DFT results

A 2D sheet of Ni2SnTe2 (P6_3/mmc) (2-layer slab) was studied in LDA, where its workfunction equals 5.07 eV.
Within PBEsol, a manganese atom occupying a niobium lattice site (MnNb) (site 2 of 2) in Al4C6Nb3 (R-3m) (1/12 substitution) (remark: doubtful) is found to have a substitutional energy of 2.68 eV.
Within AM05, Ge substituting for Si in TiPdSi (Pnma) (1 in 8) is found to have a theoretical occupied-unoccupied gap of 0.000 eV.
Within MACE-MPA-0 (machine-learned potential), AlC4TiV2 (C2/m) is found to have a lowest ω_opt(Γ) (< 0 if imaginary) of 148.5 cm-1.
Within PBEsol, AlCuMo2Ru4 (R-3m) is found to have an elastic stiffness constant C33 of 446.4 GPa, an elastic stiffness constant C44 of 87.90 GPa, a Poisson's ratio (Voigt–Reuss–Hill average) of 0.345, an aggregate compressional wave velocity V_P of 6.211 km s⁻¹, a polycrystalline shear wave velocity of 3.019 km s⁻¹ and a Debye characteristic temperature from elastic data of 422.4 K.
Cu2NiO3 (010) (Pmmn) (thickness t = 4.7 Å) was studied in LDA (remark: not the ground state; doubtful), where its maximum local spin moment equals 0.101 μB.
Within rigid-ion Morse (force field), NiO5Ti2 (Cmcm) (remark: doubtful: it relaxed to a cell whose proportions differ from the given one's by over 8%; without LO-TO splitting) is found to have a highest optical phonon frequency at Γ of 870 cm-1.
A gallium atom occupying a boron lattice site (GaB) in B2Fe3Zr (P6/mmm) (1/12 substitution) was studied in PBEsol, where its cell length a equals 4.873 Å, its length of lattice vector c equals 3.073 Å, its average bond length at the dopant site (6 nearest neighbors) equals 2.320 Å and its per-atom volume change ΔV/V_0 equals 2.645 %.
Within HSE12s, Co2GaIr (110) (F-43m) (thickness t = 6.2 Å) is found to have a theoretical band gap of 0.00 eV.
Within HSE06, a neutral missing tin atom (VSn) in HfPdRhSn (F-43m) (32-atom supercell) is found to have a near-Fermi-level density of states (DOS, window half-width ≈ 0.4 eV) of 0.406 states/eV per atom.
A neutral N vacancy in CdIn2GeN4 (I-42m) (32-atom cell, from the pure elements) was studied in HSE06 (remark: doubtful: it includes the strain energy of another functional's geometry), where its formation enthalpy equals 2.15 eV.
GaPt8 (100) (I4/mmm) (thickness t = 8.3 Å) was studied in r2SCAN, where its surface energy equals 2.15 J/m2.
L12 Pd3Ti (311) (Pm-3m) (thickness t = 5.8 Å) was studied in PBEsol, where its workfunction equals 4.48 eV.
Within HSE06, Ni substituting for Au in Sc5Co2Au (Fmmm) (1 in 4) is found to have a near-Fermi-level density of states (DOS, window half-width ≈ 0.4 eV) of 0.652 states/eV per atom.
A zinc atom occupying a thallium lattice site (ZnTl) in Br6Tl2Zr (C2/m) (1/8 substitution) was studied in ωB97X, where its theoretical occupied-unoccupied gap equals 5.735 eV, its net spin magnetic moment per cell equals 1 μB and its maximum local spin moment equals 0.708 μB.
W2MoTe6 (P3m1) was studied in GW (G0W0@r2SCAN), where its theoretical largest E_g near the Fermi energy equals 1.270 eV and its theoretical occupied-unoccupied gap equals 1.270 eV.